When Zn/W co-substituted Pca2₁ Hf0.5Zr0.5O2 (Zn on 3.12% of cation sites, W on 3.12% of cation sites) (zero external stress, one Hf15Zr15ZnWO64 SQS supercell, one domain, index 1 for the long axis and 3 for the polar axis, pointing along P relative to fluorite) is calculated with r²SCAN (remark: not checked against measurements), the piezoelectric coefficient d33 is -1.9 pm/V, the piezoelectric coefficient d31 is -6.9 pm/V, the piezoelectric coefficient d32 is -2.1 pm/V, the piezoelectric coefficient d15 is -4.9 pm/V, the piezoelectric coefficient d24 is 7.3 pm/V and the substrate-clamped piezoelectric response d33,f along c is -4.18 pm/V.
We ran RPBE on r2SCAN+rVV10 geometries on (001)-oriented polar orthorhombic Hf0.5Zr0.5O2 (space group Pca2_1) between short-circuited titanium-terminated TiN(111) electrodes (8 cation planes thick, ordered alloy, rock-salt TiN strained to fit the film, abrupt single-domain model, polarization counted from cubic fluorite, with 1/2 O removed and 1/2 N added for each outermost cation at its top interface, at the top electrode) (remark: the same calculation in r2SCAN+rVV10 missed its lab check; includes any change in the interface's bonding) and found that its switching-induced shift of the electron injection barrier (P away from minus toward the electrode) is 0.55 eV.
We ran TASK on r2SCAN geometries on β-Ga2O3 (C2/m) containing P_Ga defects at 6.3×10²⁰ cm⁻³ (1.67% of all Ga sites) (neutral dopants periodically arranged on Cs sites with 4-fold oxygen coordination, undoped lattice constants from r2SCAN, SOC omitted) (remark: not checked against measurements) and found that its Fermi energy measured from the bottom of the conduction band in the dopant-free host with as many added electrons and a uniform neutralizing background is 1.142 eV.
When a Ga atom (bonded to 5 O; 3.01 Å from the defect) at an O vacancy holding two H (charge 0; as two H on metals; the missing O was bonded to 3 Ga and 1 Zn; nearest metals Ga at 1.7 Å, Ga at 2.0 Å, Ga at 2.4 Å, Zn at 2.7 Å and Ga at 3.5 Å) in amorphous indium gallium zinc oxide with an atomic ratio of In:Ga:Zn = 1:4:1 is calculated with LAK on r2SCAN geometries (remark: such values missed their lab check; a learned potential made the glass), the ⁷¹Ga quadrupole coupling constant (C_Q) is 12.5 MHz.
We ran r2SCAN+rVV10 on the reaction O-Si(SiCl3)Cl(OH)* + H2O → O-Si(SiCl3)(OH)2* + HCl (co-reactant's ligand exchange; following O-H* + Si2Cl6 → O-Si(SiCl3)Cl2* + HCl and then O-Si(SiCl3)Cl2* + H2O → O-Si(SiCl3)Cl(OH)* + HCl; the grafted Si is bonded to one O of the surface; SiCl3 = trichlorosilyl) on OH-terminated α-cristobalite SiO2(101) with 4.9 OH nm⁻² as single silanols (in-plane supercell area of 1.63 nm²) and found that its saddle-point distance R(Si···O) of the bond formed in the reaction is 1.73 Å, its saddle-point distance R(H···O) of the bond formed in the reaction is 1.37 Å, its saddle-point distance R(H···Cl) of the bond formed in the reaction is 1.84 Å, its transition-state O-H bond length, shorter of the two bonds broken is 1.04 Å, its transition-state O-H bond length, longer of the two bonds broken is 1.08 Å and its TS bond length of the scissile Si-Cl bond is 2.89 Å.
We ran LAK on r2SCAN geometries on a Zn atom (bonded to 4 O; 2.85 Å from the defect) at an O vacancy (charge +2; the missing O was bonded to 2 In and 2 Zn; nearest metals Zn at 2.4 Å, In at 2.5 Å, Zn at 2.7 Å, In at 2.8 Å and Zn at 2.9 Å) in amorphous ternary oxide containing indium and zinc in a mole ratio of 1 to 1 (remark: such values missed their lab check; a learned potential made the glass) and found that its electric quadrupole interaction constant C_Q(⁶⁷Zn) is 21.1 MHz.
When SiH2I2(ads) → SiHI2(ads) + H(ads) on Mo3Si(110) (Si termination, Si precoverage 8.9 nm⁻²) (in-plane cell area 1.35 nm²) is calculated with RPBE//rev-vdW-DF2 (remark: DFT didn't follow the whole path; the reactant is unbound in this method, so this means little), the ETS − EIS, with the adsorbed reactant as initial state is 0.47 eV.
When (0001)-oriented wurtzite-type AlN between Ru(0001) electrodes at zero bias (8 cation planes thick, hcp Ru strained to fit the film, abrupt single-domain model, with 2/3 N added for each outermost cation at its top interface, polarized toward the top interface) is calculated with PBEsol on r2SCAN+rVV10 geometries (remark: not checked against measurements), the normal component of the electric field within the film (negative if directed against the polarisation) is -0.2 MV/cm.
We ran r2SCAN+rVV10//rev-vdW-DF2 on CH2OH adsorbed on Mo(321) precovered with 9.0 CO per nm² (1.11 nm² cell) (remark: the same calculation in rev-vdW-DF2 missed its lab check on clean surfaces; the layer rearranges into a higher form than its reference, and a lower one may exist; the layer has a lower arrangement that the search missed; the search may have missed a lower arrangement of the layer) and found that its energy of formation from CH4(g), H2O(g) and H2(g) is 0.74 eV and its shift in adsorption energy vs. the clean surface (positive if weaker) is 0.50 eV.
When Cd on Ga's site next to Cd on Ga's site in wurtzite GaN [P63mc] (net spin 2 μB at charge 0 and 1 μB at charge -1) is calculated with r²SCAN (remark: from an extrapolated curve; such barriers missed their lab check, and real ones can be far lower), the classical barrier for hole capture at charge state -1 (configuration-coordinate diagram) is 0.01 eV.
When the SiF3-Ge(GeH3)3 + H2O2 reaction in water (Si–Ge bond oxidation, cluster model of SiGe) (stepwise oxidation mechanism, 3 additional explicit waters, etchant concentration 1 mol/L) is calculated with ωB97M-V/C-PCM//B3LYP-D4 (remark: this method missed its lab check), the relative Gibbs energy of the pre-reactive complex (25 °C, separated reactants as zero) is 28.3 kJ/mol, the Gibbs free energy of the first transition state (Si-O bond formation and H transfer) relative to the separated reactants at 25 °C is 38.2 kJ/mol, the ΔG(INT) vs. separated reactants (adduct, 25 °C) is 49.2 kJ/mol, the G(TS2) − G(separated reactants) at 25 °C (TS2: Ge–O formation, Si–Ge and O–O cleavage, H transfer) is 73.3 kJ/mol and the Gibbs free energy of the product complex relative to the separated reactants at 25 °C is -417.9 kJ/mol.
When ZrN [Fm-3m] (under a constant hydrostatic pressure of 8 GPa, in shear on (110) along [1-10], other stresses relaxed, stress and strain counted from the hydrostatic state) is calculated with r²SCAN, the lowest vibrational frequency of a small supercell strained 10.5% in shear (rigid translations removed, imaginary shown as negative) is 2.69 THz.
We ran optB86b-vdW on r2SCAN geometries on osmium diffusion by exchange with a vacancy in titanium(IV) carbide [Fm-3m] (C-site substitutional–vacancy pair, vacancy also on the C site) (remark: the same calculation in r2SCAN missed its lab check; an upper bound) and found that its activation energy for diffusion with a frozen-in vacancy concentration is 1.13 eV.
We ran TASK on O at an interstitial site near the interface between HfO2/SiO2 and strained Si0.75Ge0.25(001) (in-plane lattice parameter of Si) (0.0 Å into the Si0.75Ge0.25 from interface 1, the upper (001) face of Si0.75Ge0.25 against SiO2, bonded to 2 Si at charge 0, bonded to 2 Si at charge -2) (remark: one site in one model; its rebonding leaves an atom further out short of a bond; the defect moves or rebonds away from this site; not converged with the cell's size; the same calculation in HSE06 missed its lab check) and found that its effective electron correlation energy, U_eff, of the defect in charge state -1 is -2.50 eV.
When the reaction Ni(CH2CHCH2)(Cp)* → Ni(cyclo[CCHCHCHCH])(CH2CHCH2)* + H* on Ni-terminated δ-Ni2Si(100) (axes b < a < c) is calculated with optB88-vdW//rev-vdW-DF2 (remark: the same calculation in rev-vdW-DF2 missed its lab check; an adsorbate's ring lies on the surface, and has nearly left its metal; close to its periodic image, so may depend on the cell's size; the barrier may be too low, as DFT didn't follow the whole path), the ETS − EIS, with the adsorbed reactant as initial state is 1.50 eV.
When the reaction HF(g) → F(surface) + 1/2 H2(g) on initially clean Pd(111) after adsorption of 30.5 F atoms per nm² (surface area of 0.79 nm² per cell) is calculated with r2SCAN+rVV10 (remark: this method missed its lab check; a rebuilt layer, which a real surface needn't reach; its electronic state is in doubt; r2SCAN+rVV10's magnetism here may be an artefact), the mean energy change of the reaction on going from zero to this coverage is 0.69 eV.
We ran LAK on r2SCAN geometries on an In atom (bonded to 5 O; 2.58 Å from the defect) at an O vacancy (charge +2; the missing O was bonded to 2 In and 1 Zn; nearest metals In at 2.4 Å, Zn at 2.5 Å, In at 2.6 Å, In at 3.3 Å and In at 3.6 Å) in amorphous In-Ga-Zn oxide (In:Ga:Zn = 10:1:1) (remark: such values missed their lab check, which had only other elements; a learned potential made the glass; the structure isn't a minimum in HSE06; includes a lasting rearrangement of the glass) and found that its ¹¹⁵In NQCC (C_Q) is 224 MHz.
We ran HSE06 on r2SCAN geometries on an O atom (bonded to 2 Ga and 2 Zn; 2.98 Å from the defect) at an O vacancy holding one H (charge -1; as H on metal; the missing O was bonded to 2 Ga and 1 Zn; nearest metals Ga at 1.5 Å, Ga at 1.6 Å, Zn at 2.0 Å, Ga at 3.5 Å and Zn at 3.5 Å) in amorphous indium gallium zinc oxide with an atomic ratio of In:Ga:Zn = 1:3:2 (remark: such values missed their lab check; a learned potential made the glass; metals trap two of the electrons, and in HSE06 such forms are almost never as stable as charge +1) and found that its ¹⁷O NMR quadrupolar coupling parameter C_Q is -3.23 MHz.
When an N atom (in C6H19N3OTa; bonded to 2 C and Ta; one of 2 alike) of the adsorbed product of the step O-Ta(NMe2)4* + H2O → O-Ta(NMe2)3(OH)* + HNMe2 (earlier: Ta(NMe2)5 binds at O-H and loses NMe2 as HNMe2) on amorphous InGaZnO4 with 6.9 OH per nm² (coverage 0.86 per nm²) is calculated with PBEsol ΔSCF on r2SCAN+rVV10 geometries (remark: not checked against measurements; one small patch, and a learned potential made the glass; the surface is metastable, as it has a lower form; the product may have lower forms), the N 1s core-level shift referenced to N with 2 C neighbours and one Ta neighbour in Ta(NMe2)5 vapour, averaged over 5 such atoms is -0.25 eV.
We ran r²SCAN on strontium difluoride [Fm-3m] (fluorite structure, (001)[110] shear, other stress components relaxed) (remark: past the first instability in r2SCAN) and found that its ρv² of the slowest elastic wave under 24.5% shear strain is 7.4 GPa.
We ran PBEsol on HSE06 geometries on Ca on Zr's site next to a vacancy of O in monoclinic ZrO2 [P21/c] (charge -1, spin 1/2, on the O site with 3 Zr at a mean 2.09 Å, about C1 symmetry, nucleus: O with 4 Zr at 2.16 to 2.27 Å, 2.21 Å from the atom with the most spin) and found that its ¹⁷O isotropic hyperfine coupling constant is -5.64 MHz, its ¹⁷O anisotropic HFCC A_aniso (A∥ = A_iso + 2A_aniso) is -1.45 MHz, its CQ(¹⁷O) is -0.53 MHz and its atomic spin population (Voronoi partitioning) is 0.011 electrons.
We ran r²SCAN on a free-standing 2.95 nm thick (001) film of NbAs [I41md] (20 atomic layers, unlike faces with the top one Nb-terminated, with 8.3 O atoms/nm² adsorbed in an ordered layer on the top face, 300 K, current along the more conductive in-plane <100> axis) (remark: not checked against measurements) and found that its ballistic conductance per unit width is 6.24 G₀/nm, its ballistic conductance per unit cross-sectional area is 0.164 ×10¹⁵ S/m², its Sharvin conductance per unit area relative to the bulk value is 3.26 and its bulk-normalized conductivity (CRTA, same τ as bulk) is 2.87.
We ran RPBE on r2SCAN geometries on beryllium diffusion by exchange with a vacancy in vanadium(III) nitride [P-6m2] (V-site substitutional–vacancy pair, vacancy also on the V site) (remark: not checked against measurements; a structure wasn't relaxed in its final electronic state) and found that its Eb(solute–vacancy), with Eb > 0 for attraction is 1.17 eV.
When an antiparallel bilayer of H-WTe2 on HfS2 in AbC BaB stacking (sites lettered from the bottom, anions in capitals, strained to a common lattice) is calculated with LDA (remark: not checked against measurements; rough, as the gap is nearly or fully closed), the valence band edge referenced to the upper vacuum level is -5.011 eV and the conduction band edge Ec relative to the vacuum level on the upper side is -5.130 eV.
When gaseous GeMe3(NEtMe) (name: (ethylmethylamino)trimethylgermane) is calculated with binary-encounter-Bethe (BEB) theory on G0W0 levels//ωB97X-D3(BJ) (remark: not checked against measurements), the total EI cross section (50 eV) is 24.1 Å², the total EI cross section (70 eV) is 25.2 Å², the total EI cross section (100 eV) is 24.2 Å², the total EI cross section (200 eV) is 18.8 Å², the total EI cross section (500 eV) is 10.8 Å² and the total EI cross section (1000 eV) is 6.53 Å².
We ran rev-vdW-DF2 on the reaction Hf(MeCp)* → Hf* + (MeCp)* on Hf/N-terminated HfN(100) (remark: this method missed its lab check; DFT didn't follow the whole path) and found that its ETS − EIS, with the adsorbed reactant as initial state is 1.26 eV.
We ran r2SCAN+rVV10 on the clean NiAl(110) surface with an adsorbed Fe_5 cluster (most stable flat-lying geometry) and found that its shortest Fe-Fe distance in the cluster is 2.32 Å, its closest contact with a surface Ni atom is 2.32 Å, its Σq_Bader over the cluster atoms is -0.27 e, its total Hirshfeld spin moment of the cluster is 15.9 μB and its E_adh, frozen free-cluster reference (positive = bound) is 10.46 eV.
When a Ge atom (bonded to 3 Si at 2.40 to 2.66 Å and 1 Ge at 2.44 Å; 3.5 Å from the defect's centre; 0.9 Å into the Si0.5Ge0.5 from the interface) at a Ge vacancy (charge -2; 3.5 Å into the Si0.5Ge0.5 from the interface) in a stack of epi-Si0.5Ge0.5 on (001) Si with no strain relaxation is calculated with r2SCAN ΔSCF on HSE06 geometries (remark: atoms' shifts narrowly missed their lab check; one small model of the interface), the Ge 2p chemical shift relative to the same atom in the absence of the defect is -0.86 eV.
We ran r²SCAN on a Ga atom (bonded to 4 O; 2.22 Å from the defect) at an O vacancy (charge +2; the missing O was bonded to 3 Ga; nearest metals Ga at 1.8 Å, Ga at 2.2 Å, Ga at 2.5 Å, Zn at 2.9 Å and Zn at 3.8 Å) in amorphous ternary oxide containing gallium and zinc in a mole ratio of 1 to 1 (remark: not checked against measurements; a learned potential made the glass; includes a lasting rearrangement of the glass; without the cell's charged background, about 0.2 eV higher per unit of positive charge; with the core hole its sign may differ) and found that its Ga 1s binding energy shift in the initial-state approximation, relative to the Ga mean in the pristine film is 0.14 eV and its change in the atom's initial-state Ga 1s binding energy on introducing the defect is 0.35 eV.
When the reaction NiCp(NO)* → Ni(cyclo[CCHCHCHCH])(NO)* + H* on Ni/Si-terminated NiSi(111) precovered with 5.2 CH3 per nm² (in-plane cell area 1.16 nm²) is calculated with optB88-vdW//rev-vdW-DF2 (remark: the same calculation in rev-vdW-DF2 missed its lab check on clean surfaces' barriers; the layer rearranges into a higher form than its reference, and a lower one may exist; an adsorbed state may be short-lived; the barrier may be too high, as the path starts above the reactants' lowest state), the ETS − EIS, with the adsorbed reactant as initial state is 1.89 eV.
When gaseous OsCl3 (name: osmium trichloride) is calculated with G0W0@ωB97X-D3(BJ)//ωB97X-D3(BJ) (remark: not checked against measurements), the binding energy of occupied level 7 counted down from the HOMO, degenerate levels counted once is 12.2 eV, the binding energy of occupied level 8 counted down from the HOMO, degenerate levels counted once is 12.2 eV, the binding energy of occupied level 9 counted down from the HOMO, degenerate levels counted once is 12.4 eV, the binding energy of occupied level 10 counted down from the HOMO, degenerate levels counted once is 12.8 eV, the binding energy of occupied level 11 counted down from the HOMO, degenerate levels counted once is 13.0 eV and the binding energy of occupied level 12 counted down from the HOMO, degenerate levels counted once is 13.3 eV.
We ran ωB97X-V on the gas-phase ligand-exchange TS for Co(CH2CHCH2)(CO)3 + BCl3 → CoCl(CO)3 + BCl2CH2CHCH2 (singlet pathway, elementary step 2 of 2) and found that its B-C internuclear distance for the bond formed in going from reactants to products is 1.57 Å and its MBO of the B–C bond that forms in the reaction is 1.15.